DFT results

With r²SCAN, we obtain for an O atom (bonded to 1 In, 1 Ga and 2 Zn; 2.75 Å from the defect) at interstitial H (charge +1; as a hydroxyl; nearest metals Ga at 2.3 Å, Ga at 2.7 Å, In at 2.8 Å, Zn at 2.9 Å and In at 3.0 Å) in amorphous InGaZnO4 (cooled at 3 K/ps) (remark: not checked against measurements; a learned potential made the glass; includes a lasting rearrangement of the glass; without the cell's charged background, about 0.2 eV higher per unit of positive charge; with the core hole its sign may differ) an O 1s binding energy shift without final-state effects, relative to the O average in the defect-free film of -0.13 eV and an initial-state oxygen 1s core-electron binding energy minus that of the same atom without the defect of -0.15 eV.
With PBEsol on HSE06 geometries, we obtain for the model's only O atom bonded to two Zn and one Hf in the amorphous In3GaZn2O8 in a stack of amorphous HfO2 on amorphous In3GaZn2O8 (remark: atoms' shifts narrowly missed their lab check; one small model of the interface) an initial-state XPS shift of the O 1s line relative to its mean position within the amorphous In3GaZn2O8 of -0.13 eV.
With r²SCAN, we obtain for an O atom (bonded to 4 In; 3.89 Å from the defect) at an O vacancy holding one H (charge +1; as H on metal; the missing O was bonded to 3 In and 1 Ga; nearest metals In at 2.0 Å, Ga at 2.0 Å, In at 2.7 Å, In at 3.3 Å and Ga at 3.6 Å) in amorphous In-Ga-Zn oxide (In:Ga:Zn = 2:1:1) (remark: not checked against measurements; a learned potential made the glass; without the cell's charged background, about 0.2 eV higher per unit of positive charge; with the core hole its sign may differ) an O 1s binding energy shift without final-state effects, relative to the O average in the defect-free film of 0.04 eV and an initial-state oxygen 1s core-electron binding energy minus that of the same atom without the defect of 0.06 eV.
Calculations on an O atom (bonded to 1 In and 3 Zn; 3.96 Å from the defect) at an O vacancy (charge +2; the missing O was bonded to 1 In and 3 Ga; nearest metals Ga at 2.2 Å, In at 2.3 Å, Ga at 2.5 Å, Ga at 2.6 Å and Ga at 3.0 Å) in amorphous In-Ga-Zn oxide (In:Ga:Zn = 1:3:2) with r²SCAN (remark: not checked against measurements; a learned potential made the glass; without the cell's charged background, about 0.2 eV higher per unit of positive charge; with the core hole its sign may differ) yield an O 1s binding energy shift without final-state effects, relative to the O average in the defect-free film of -0.31 eV and an initial-state oxygen 1s core-electron binding energy minus that of the same atom without the defect of -0.14 eV.
Calculations on an O atom (bonded to 1 Ga and 3 Zn; 2.60 Å from the defect) at interstitial H (charge -1; as H on metal; nearest metals Ga at 1.6 Å, In at 2.2 Å, Zn at 2.5 Å, In at 3.4 Å and Ga at 3.5 Å) in amorphous indium gallium zinc oxide with an atomic ratio of In:Ga:Zn = 1:1:4 with r²SCAN (remark: not checked against measurements; a learned potential made the glass; usually not the lowest form at this charge; includes a lasting rearrangement of the glass; without the cell's charged background, about 0.2 eV higher per unit of positive charge; with the core hole its sign may differ) yield an O 1s binding energy shift without final-state effects, relative to the O average in the defect-free film of 0.69 eV and an initial-state oxygen 1s core-electron binding energy minus that of the same atom without the defect of -0.12 eV.
With r²SCAN, we obtain for an O atom (bonded to 2 In and 2 Zn; 2.83 Å from the defect) at an O vacancy holding one H (charge +1; as H on metal; the missing O was bonded to 3 In and 1 Zn; nearest metals In at 2.0 Å, In at 2.3 Å, In at 2.5 Å, Zn at 2.6 Å and Zn at 2.6 Å) in amorphous In-Zn-O with In:Zn = 1:1 (remark: not checked against measurements; a learned potential made the glass; without the cell's charged background, about 0.2 eV higher per unit of positive charge; with the core hole its sign may differ) an O 1s binding energy shift without final-state effects, relative to the O average in the defect-free film of 0.27 eV and an initial-state oxygen 1s core-electron binding energy minus that of the same atom without the defect of 0.04 eV.
With r²SCAN, we obtain for an O atom (bonded to 1 In, 1 Ga and 1 Zn; 3.16 Å from the defect) at an O vacancy (charge 0; the missing O was bonded to 2 In and 2 Zn; nearest metals In at 1.7 Å, Zn at 2.1 Å, In at 2.2 Å, Zn at 2.6 Å and Ga at 3.2 Å) in amorphous indium gallium zinc oxide with an atomic ratio of In:Ga:Zn = 3:1:1 (remark: not checked against measurements; a learned potential made the glass; with the core hole its sign may differ) an O 1s binding energy shift without final-state effects, relative to the O average in the defect-free film of 0.21 eV and an initial-state oxygen 1s core-electron binding energy minus that of the same atom without the defect of 0.08 eV.
With r²SCAN, we obtain for an O atom (bonded to 3 In and 1 Zn; 3.48 Å from the defect) at interstitial H (charge -1; as H on metal; nearest metals Zn at 1.6 Å, In at 1.9 Å, In at 2.9 Å, Zn at 3.1 Å and In at 3.5 Å) in amorphous In-Zn-O with In:Zn = 5:1 (remark: not checked against measurements; a learned potential made the glass; usually not the lowest form at this charge; without the cell's charged background, about 0.2 eV higher per unit of positive charge; with the core hole its sign may differ) an O 1s binding energy shift without final-state effects, relative to the O average in the defect-free film of -0.01 eV and an initial-state oxygen 1s core-electron binding energy minus that of the same atom without the defect of 0.11 eV.
Calculations on an O atom (bonded to 3 In; 2.41 Å from the defect) at interstitial H (charge +1; as a hydroxyl; nearest metals In at 2.3 Å, In at 2.6 Å, Zn at 2.6 Å, In at 2.6 Å and In at 2.8 Å) in amorphous indium gallium zinc oxide with an atomic ratio of In:Ga:Zn = 4:1:1 with r²SCAN (remark: not checked against measurements; a learned potential made the glass; without the cell's charged background, about 0.2 eV higher per unit of positive charge; with the core hole its sign may differ) yield an O 1s binding energy shift without final-state effects, relative to the O average in the defect-free film of -0.48 eV and an initial-state oxygen 1s core-electron binding energy minus that of the same atom without the defect of 0.13 eV.
Calculations on an O atom (bonded to 1 Ga and 2 Zn; 3.06 Å from the defect) at interstitial H (charge +1; as a hydroxyl; nearest metals Zn at 2.4 Å, Zn at 2.6 Å, Zn at 2.6 Å, Zn at 3.0 Å and Ga at 3.0 Å) in amorphous Ga-Zn-O with Ga:Zn = 1:5 with r²SCAN (remark: not checked against measurements; a learned potential made the glass; without the cell's charged background, about 0.2 eV higher per unit of positive charge; with the core hole its sign may differ) yield an O 1s binding energy shift without final-state effects, relative to the O average in the defect-free film of -0.04 eV and an initial-state oxygen 1s core-electron binding energy minus that of the same atom without the defect of 0.11 eV.
Calculations on an O atom (bonded to 3 In and 1 Zn; 2.54 Å from the defect) at interstitial H (charge -1; as H on metal; nearest metals Ga at 1.8 Å, In at 1.8 Å, Zn at 2.9 Å, In at 3.0 Å and In at 3.3 Å) in amorphous In-Ga-Zn oxide (In:Ga:Zn = 3:1:2) with r²SCAN (remark: not checked against measurements; a learned potential made the glass; usually not the lowest form at this charge; without the cell's charged background, about 0.2 eV higher per unit of positive charge; with the core hole its sign may differ) yield an O 1s binding energy shift without final-state effects, relative to the O average in the defect-free film of -0.46 eV and an initial-state oxygen 1s core-electron binding energy minus that of the same atom without the defect of -0.32 eV.
With r²SCAN, we obtain for an O atom (bonded to 3 Ga; 3.40 Å from the defect) at an O vacancy (charge +2; the missing O was bonded to 4 Ga; nearest metals Ga at 2.1 Å, Ga at 2.2 Å, Ga at 2.3 Å, Ga at 2.4 Å and Ga at 3.3 Å) in amorphous Ga2O3 (remark: not checked against measurements; a learned potential made the glass; without the cell's charged background, about 0.2 eV higher per unit of positive charge; with the core hole its sign may differ) an O 1s binding energy shift without final-state effects, relative to the O average in the defect-free film of 0.07 eV and an initial-state oxygen 1s core-electron binding energy minus that of the same atom without the defect of -0.24 eV.
With r²SCAN, we obtain for an O atom (bonded to 3 Ga; 2.58 Å from the defect) at an O vacancy holding two H (charge +2; as one H on metal and a hydroxyl; the missing O was bonded to 3 Ga; nearest metals Ga at 1.6 Å, Ga at 2.0 Å, Ga at 2.7 Å, Ga at 3.4 Å and Ga at 3.4 Å) in amorphous Ga-Zn-O with Ga:Zn = 2:1 (remark: not checked against measurements; a learned potential made the glass; includes a lasting rearrangement of the glass; without the cell's charged background, about 0.2 eV higher per unit of positive charge; with the core hole its sign may differ) an O 1s binding energy shift without final-state effects, relative to the O average in the defect-free film of 0.18 eV and an initial-state oxygen 1s core-electron binding energy minus that of the same atom without the defect of 0.06 eV.
Calculations on an O atom (bonded to 4 In; to 3 In without the defect; 2.79 Å from the defect) at an O vacancy (charge 0; the missing O was bonded to 3 In and 1 Ga; nearest metals Ga at 1.8 Å, In at 2.0 Å, In at 2.4 Å, In at 2.5 Å and Ga at 3.5 Å) in amorphous indium gallium zinc oxide with an atomic ratio of In:Ga:Zn = 2:1:2 with r²SCAN (remark: not checked against measurements; a learned potential made the glass; with the core hole its sign may differ) yield an O 1s binding energy shift without final-state effects, relative to the O average in the defect-free film of -0.41 eV and an initial-state oxygen 1s core-electron binding energy minus that of the same atom without the defect of 0.34 eV.
Calculations on an O atom (bonded to 2 In and 1 Ga; to 2 In, 1 Ga and 1 Zn without the defect; 1.57 Å from the defect) at interstitial H (charge +1; as a hydroxyl; nearest metals Zn at 2.2 Å, Ga at 2.5 Å, In at 2.7 Å, In at 2.7 Å and In at 2.7 Å) in amorphous indium gallium zinc oxide with an atomic ratio of In:Ga:Zn = 5:1:3 with r²SCAN (remark: not checked against measurements; a learned potential made the glass; the structure isn't a minimum in HSE06; without the cell's charged background, about 0.2 eV higher per unit of positive charge; with the core hole its sign may differ) yield an O 1s binding energy shift without final-state effects, relative to the O average in the defect-free film of 0.47 eV and an initial-state oxygen 1s core-electron binding energy minus that of the same atom without the defect of 0.29 eV.
With r²SCAN, we obtain for an O atom (bonded to 2 In and 2 Zn; 3.76 Å from the defect) at interstitial H (charge -1; as a hydroxyl; nearest metals Zn at 2.5 Å, Zn at 2.5 Å, In at 2.5 Å, Zn at 2.6 Å and Zn at 2.8 Å) in amorphous In-Zn oxide (In:Zn = 1:2) (remark: not checked against measurements; a learned potential made the glass; metals trap two of the electrons, and in HSE06 such forms are almost never as stable as charge +1; without the cell's charged background, about 0.2 eV higher per unit of positive charge; with the core hole its sign may differ) an O 1s binding energy shift without final-state effects, relative to the O average in the defect-free film of 0.03 eV and an initial-state oxygen 1s core-electron binding energy minus that of the same atom without the defect of 0.00 eV.
Calculations on an O atom (bonded to 1 In, 1 Ga and 2 Zn; 3.67 Å from the defect) at an O vacancy (charge +2; the missing O was bonded to 2 Ga and 1 Zn; nearest metals Ga at 1.8 Å, Zn at 2.0 Å, Ga at 2.7 Å, Zn at 3.0 Å and Zn at 3.5 Å) in amorphous indium gallium zinc oxide with an atomic ratio of In:Ga:Zn = 1:3:6 with r²SCAN (remark: not checked against measurements; a learned potential made the glass; includes a lasting rearrangement of the glass; without the cell's charged background, about 0.2 eV higher per unit of positive charge; with the core hole its sign may differ) yield an O 1s binding energy shift without final-state effects, relative to the O average in the defect-free film of -0.39 eV and an initial-state oxygen 1s core-electron binding energy minus that of the same atom without the defect of -0.12 eV.
With r²SCAN, we obtain for an O atom (bonded to 3 In; 3.67 Å from the defect) at an O vacancy holding one H (charge +1; as H on metal; the missing O was bonded to 4 In; nearest metals In at 2.2 Å, In at 2.2 Å, In at 2.4 Å, In at 2.6 Å and In at 3.6 Å) in In2O3 with an amorphous structure (remark: not checked against measurements; a learned potential made the glass; includes a lasting rearrangement of the glass; without the cell's charged background, about 0.2 eV higher per unit of positive charge; with the core hole its sign may differ) an O 1s binding energy shift without final-state effects, relative to the O average in the defect-free film of -0.35 eV and an initial-state oxygen 1s core-electron binding energy minus that of the same atom without the defect of 0.18 eV.
Calculations on an O atom (bonded to 2 In and 1 Ga; to 1 In, 1 Ga and 1 Zn without the defect; 2.55 Å from the defect) at interstitial H (charge -1; as H on metal; nearest metals Zn at 1.6 Å, Ga at 1.8 Å, In at 3.1 Å, Ga at 3.2 Å and Ga at 3.2 Å) in amorphous indium gallium zinc oxide with an atomic ratio of In:Ga:Zn = 1:2:1 with r²SCAN (remark: not checked against measurements; a learned potential made the glass; usually not the lowest form at this charge; without the cell's charged background, about 0.2 eV higher per unit of positive charge; with the core hole its sign may differ) yield an O 1s binding energy shift without final-state effects, relative to the O average in the defect-free film of -0.98 eV and an initial-state oxygen 1s core-electron binding energy minus that of the same atom without the defect of -0.34 eV.
Calculations on an O atom (bonded to 3 In; 3.47 Å from the defect) at an O vacancy holding one H (charge +1; as H on metal; the missing O was bonded to 2 In and 1 Ga; nearest metals In at 1.8 Å, In at 2.0 Å, Ga at 2.8 Å, In at 3.6 Å and Ga at 3.7 Å) in amorphous In-Ga-O with In:Ga = 1:1 with r²SCAN (remark: not checked against measurements; a learned potential made the glass; includes a lasting rearrangement of the glass; without the cell's charged background, about 0.2 eV higher per unit of positive charge; with the core hole its sign may differ) yield an O 1s binding energy shift without final-state effects, relative to the O average in the defect-free film of -0.28 eV and an initial-state oxygen 1s core-electron binding energy minus that of the same atom without the defect of -0.31 eV.
With r²SCAN, we obtain for an O atom (bonded to 3 In and 1 Zn; 3.55 Å from the defect) at interstitial H (charge -1; as a hydroxyl; nearest metals In at 2.4 Å, In at 2.5 Å, Ga at 2.9 Å, Ga at 2.9 Å and In at 3.1 Å) in amorphous indium gallium zinc oxide with an atomic ratio of In:Ga:Zn = 4:2:3 (remark: not checked against measurements; a learned potential made the glass; it may ionize in a larger cell; metals trap two of the electrons, and in HSE06 such forms are almost never as stable as charge +1; includes a lasting rearrangement of the glass; without the cell's charged background, about 0.2 eV higher per unit of positive charge; with the core hole its sign may differ) an O 1s binding energy shift without final-state effects, relative to the O average in the defect-free film of -0.06 eV and an initial-state oxygen 1s core-electron binding energy minus that of the same atom without the defect of 0.01 eV.